[r²SCAN shifted to the HSE06 gap] NaVTeO5 (space group P21/c): onset of direct absorption at 1 per μm = 4.31 eV, theoretical onset above band gap = 0.00 eV, onset of direct absorption at 10 per μm = 4.38 eV, direct absorption at 589 nm = 0.00 per μm, efficiency of an ideal solar cell 0.5 μm thick by direct absorption = 0.0 %
[DFT-HSE06] Mn2Ge3O8 (space group C2/m): theoretical least direct gap = 3.32 eV
[DFT-r2SCAN] Am₂Ru₂O₇ (space group Fd3̄m): sizes of spin moments (with spin-orbit coupling, Am) = 5.00 μB, net spin moment (with spin-orbit coupling) = 9.69 μB per formula unit
[DFT-r2SCAN] GeF3 (space group Fm-3m): bulk over shear modulus = 3.61, longitudinal sound speed = 5.37 km/s, transverse sound speed = 2.42 km/s, mean sound speed = 2.73 km/s, Debye temperature = 320 K, minimum lattice thermal conductivity = 0.88 W/(m K)
[r²SCAN+rVV10] Ca₄NS (space group P2/m): theoretical band gap = 0.0 eV
[r²SCAN + spin-orbit coupling] RbNa₃Cu₂As₂ (space group Pm): valence spin splitting = 0.00 meV, valence spin splitting coefficient α = 0.24 eV Å, conduction spin splitting = 0.00 meV, conduction spin splitting coefficient α = 0.17 eV Å
[r²SCAN+rVV10] RbYHgCl6 (space group P-31c): formation energy = -2.0 eV/atom
[DFT-r2SCAN] CaIrSb (space group Pnma): interband ε2 (3 eV) = 9.1, interband ε2 (5 eV) = 7.0
[DFT-r2SCAN] LiAg₂VS₄ (space group I4̄2m): electron density of states mass = 0.63 m_e, effective density of conduction states at 300 K = 1.3e+19 per cm³, distance to the next conduction band = 0.65 eV, hole mass = 1.8 m_e, hole density of states mass = 3.9 m_e, effective density of valence states at 300 K = 1.9e+20 per cm³
[DFT-r2SCAN] La3Rh2PdSn3 (space group P-62m): bulk modulus = 96 GPa
[DFT-r2SCAN] ScIrAs (space group P6̄2m): colour CIELAB (L*) = 72, colour CIELAB (a*) = 2, colour CIELAB (b*) = 1, colour CIELAB (C*) = 2
[DFT-r2SCAN] TiTaNb₂C₄ (space group P2/m): volume = 11 Å³/atom
[r²SCAN+rVV10] In4Sn3Bi2 (space group C2/m): reflectance (450 nm) = 80 %, reflectance (550 nm) = 80 %, reflectance (633 nm) = 81 %, reflectance (650 nm) = 81 %
[r²SCAN+rVV10] FrRbCu₂Te₂ (space group Cm): energy above hull = 11 meV/atom, density = 5.67 g/cm³, formation energy with spin-orbit coupling = -0.678 eV/atom
[DFT-r2SCAN] BaMg₃Al₂ (space group C2/m): permittivity at 633 nm (ε1) = -3.4, permittivity at 633 nm (ε2) = 23
[DFT-HSE06] HfGeSe₃ (space group Pnma): theoretical band gap = 1.3 eV